Computed values

rhombohedral Al₂AsSb [No. 166], Te dopant on a Sb site, 1 of 13 replaced / MS1 (remark: doubtful: it includes the strain energy of another functional's geometry) / ΔE_sub -0.50 eV
monoclinic GaAlP₂ [No. 5], Hg dopant on an Al site (site 2 of 3), 1 of 9 replaced / GGA-PBEsol / ΔE_sub 2.19 eV
stannite-type Cu₂HgSnTe₄, Rh dopant on a Sn site, 1 of 4 replaced / MS0 (remark: doubtful: it includes the strain energy of another functional's geometry) / ΔE_sub 0.59 eV
scheelite scandium orthovanadate, Te dopant on a vanadium site, 1 of 4 replaced / r²SCAN+rVV10 / ΔE_sub 6.27 eV
hexagonal Ni₆CuIn₅ [No. 187], Cd dopant on an In site (site 2 of 4), 1 of 15 replaced / BEEF-vdW / ΔE_sub 0.34 eV
Ta3WO6 [R3], Nb substituting for Ta (site 3 of 3), 1 in 12 / HSE / ΔE_sub -1.79 eV
cubic V₆WGe [No. 200], Zr dopant on a W site, 1 of 4 replaced / r²SCAN / ΔE_sub 1.26 eV
infinite-layer SrCuO2 [P4/mmm], Te substituting for Cu, 1 in 8 / vdW-DF-cx (remark: doubtful: it includes the strain energy of another functional's geometry) / ΔE_sub -0.04 eV
rhombohedral Sb₂Se₂Te [No. 160], Ta dopant on a Sb site (next to 6 Se), 1 of 14 replaced / r²SCAN+rVV10 / ΔE_sub -0.23 eV
tetragonal PtNi₂CuAl₄ [No. 99], Zn dopant on an Al site (next to 6 Al and 8 Ni), 1 of 16 replaced / GGA-PBEsol / ΔE_sub 0.74 eV
monoclinic PtPd₃Sb [No. 12], Au dopant on a Pd site (next to 6 Pd, 1 Pt and 5 Sb), 1 of 18 replaced / PET-MAD-S 1.6 (machine-learned potential) / ΔE_sub 0.63 eV
monoclinic Rb₃KZn₂Sn₂ [No. 6], Sr dopant on a Rb site (site 3 of 3), 1 of 12 replaced / GGA-PBEsol / ΔE_sub -0.16 eV